{"compound": "monoclinic Zr7TaC4N4", "space_group": "Pm, no. 6", "method": "DFT (PBEsol)", "formation energy from the elements [eV atom⁻¹]": -1.27}
{"compound": "triclinic AgZn3InS5", "space_group": "P1, no. 1", "system": "Sb_S center (site 2 of 10), 1 in 20", "method": "DFT (PBEsol)", "substitution energy E_sub [eV]": 2.75}
{"compound": "orthorhombic SmCoGe", "space_group": "Pnma, no. 62", "method": "MACE-MPA-0 (machine-learned potential)", "bulk elastic modulus [GPa]": 98}
{"compound": "monoclinic Zr2TaSnSe8", "space_group": "Pm, no. 6", "system": "two-dimensional crystal, 1 layer", "method": "rVV10", "workfunction [eV]": 5.60}
{"compound": "tetragonal Ir4Cu", "space_group": "I4/m, no. 87", "system": "(101)-oriented surface, 6.4 Å film", "method": "r2SCAN meta-GGA", "density of states N(E) averaged over approximately EF ± 0.2 eV [states/eV per atom]": 1.095}
{"compound": "Y4Ag3Zn", "space_group": "P4/mmm", "system": "(110) surface, 12.6 Å film", "method": "HISS", "density of states N(E) averaged over approximately EF ± 0.2 eV [states/eV per atom]": 0.648}
{"compound": "LaIrSn3", "system": "(100) surface slab, about 10 Å thick (on the ordered crystal's own axes), with Al for the outermost Sn", "method": "HSE06 hybrid DFT", "workfunction [eV]": 3.96}
{"compound": "GdNiAl4Ge2", "space_group": "R-3m", "system": "Sn substituting for Ge, 1 in 8", "method": "DFT (PBEsol)", "density of states N(E) averaged over approximately EF ± 0.4 eV [states/eV per atom]": 0.295, "spin polarisation of the electronic states near the Fermi level [%]": -11.61, "total spin moment ms of the cell [μB]": 27.71, "highest spin magnetic moment among all atomic sites [μB]": 6.953}
{"compound": "Ga8P2As3Sb3", "space_group": "Pm", "system": "Ge substituting for Ga (site 1 of 8), 1 in 16", "method": "optB88-vdW", "remark": "doubtful: it includes the strain energy of another functional's geometry", "substitution energy E_sub [eV]": 1.03}
{"compound": "Se", "system": "(001) surface slab, about 11 Å thick", "method": "HSE06+D3(BJ)", "density of states N(E) averaged over approximately EF ± 0.2 eV [states/eV per atom]": 0.228}
{"compound": "tetragonal CrRh4CuGa2", "space_group": "P4/mmm, no. 123", "method": "r2SCAN meta-GGA", "density of states N(E) averaged over approximately EF ± 0.4 eV [states/eV per atom]": 0.514, "highest spin magnetic moment among all atomic sites [μB]": 2.703}
{"compound": "In8Te3Se3S2", "system": "sheet", "method": "DFT (PBEsol)", "formation energy from the elements [eV atom⁻¹]": -0.40}
{"compound": "orthorhombic LaO2", "space_group": "Amm2, no. 38", "system": "(010)-oriented surface, 5.6 Å film", "method": "HSE06 hybrid DFT", "ionization energy [eV]": 5.75}
{"compound": "cubic ReO3", "system": "N_O center, 2.08% N", "method": "r2SCAN meta-GGA", "density of states N(E) averaged over approximately EF ± 0.4 eV [states/eV per atom]": 0.210}
{"compound": "rhombohedral Sc4Au2AgGa", "space_group": "R-3m, no. 166", "system": "(11-20)-oriented surface, 4.7 Å film", "method": "vdW-DF2", "workfunction [eV]": 4.08}
{"compound": "M'-YTaO4", "space_group": "P2/c, no. 13", "method": "DFT (PBEsol)", "median energy of optical transitions [eV]": 8.474}
{"compound": "monoclinic Ga4Al2As3P3", "space_group": "C2, no. 5", "method": "GFN1-xTB (tight binding)", "speed of sound (longitudinal, polycrystalline) [km s⁻¹]": 5.086, "transverse elastic wave velocity in the polycrystal [km s⁻¹]": 2.882, "θD from elastic constants [K]": 337.9}
{"compound": "rhombohedral Ba2OsBiO6", "space_group": "R-3, no. 148", "system": "S_O center, 1 in 18", "method": "SevenNet-0 (machine-learned potential)", "remark": "not the ground state", "substitution energy E_sub [eV]": 1.90}
{"compound": "PbCd4SeTe4", "space_group": "Fmmm", "method": "DFT (PBEsol)", "density of states N(E) averaged over approximately EF ± 0.4 eV [states/eV per atom]": 0.350}
{"compound": "cubic Fe2CoAl", "space_group": "F-43m, no. 216", "method": "optB86b-vdW", "density of states N(E) averaged over approximately EF ± 0.2 eV [states/eV per atom]": 0.789, "mean Fermi speed [10⁵ m/s]": 2.173, "spin polarisation of the electronic states near the Fermi level [%]": -23.88, "highest spin magnetic moment among all atomic sites [μB]": 2.447}
{"compound": "tetragonal FeCuAl", "space_group": "P4/nmm, no. 129", "method": "r2SCAN meta-GGA", "volume per atom [Å³/atom]": 12.3}
{"compound": "orthorhombic ScTaO4", "space_group": "Pmn21, no. 31", "system": "(100)-oriented surface, 7.8 Å film", "method": "SevenNet-0+D3(BJ) (machine-learned potential)", "surface formation energy [J/m^2]": 0.64}
{"compound": "monoclinic Sc4CN", "space_group": "C2/m, no. 12", "system": "(010)-oriented surface, 8.1 Å film", "method": "r2SCAN meta-GGA", "calculated band-gap energy [eV]": 0.00}
{"compound": "monoclinic FeIr4", "space_group": "C2/m, no. 12", "system": "Cu_Fe center, 1 in 6", "method": "DFT (PBEsol)", "substitution energy E_sub [eV]": 0.59}
{"compound": "Sr2InSn", "space_group": "Fm-3m", "system": "neutral Sn vacancy, 32-atom cell, from the pure elements", "method": "r2SCAN meta-GGA", "remark": "doubtful", "defect formation enthalpy ΔHf [eV]": 1.55}
{"compound": "FeNi5", "space_group": "P4/mmm", "method": "EAM (force field)", "bulk elastic modulus [GPa]": 218}
{"compound": "ScAu5", "space_group": "C2/m", "method": "DFT (PBEsol)", "θD from elastic constants [K]": 176.5}
{"compound": "cubic InN", "system": "Ru_In center, 1 in 16", "method": "r2SCAN+rVV10", "remark": "doubtful", "substitution energy E_sub [eV]": 2.63}
{"compound": "tetragonal Ga6Sn", "space_group": "P4/nbm, no. 125", "system": "(100)-oriented surface, 8.6 Å film", "method": "HSE03", "remark": "doubtful: it includes the strain energy of another functional's geometry", "surface formation energy [J/m^2]": 0.57}
{"compound": "rhombohedral Co2Cu2Al", "space_group": "R-3m, no. 166", "method": "DFT-LDA", "density of states N(E) averaged over approximately EF ± 0.4 eV [states/eV per atom]": 0.958}
{"compound": "orthorhombic VCr3", "space_group": "Cmcm, no. 63", "system": "Va_V^{×} center, 32-atom cell", "method": "r2SCAN meta-GGA", "density of states N(E) averaged over approximately EF ± 0.4 eV [states/eV per atom]": 0.708}
{"compound": "Ag3Cu7", "space_group": "P4mm", "system": "(110) surface, 5.8 Å film", "method": "r2SCAN meta-GGA", "mean distance to the closest neighbouring atom [Å]": 2.516, "z_max − z_min of the slab's atomic positions [Å]": 4.117, "shortest interatomic distance [Å]": 2.389}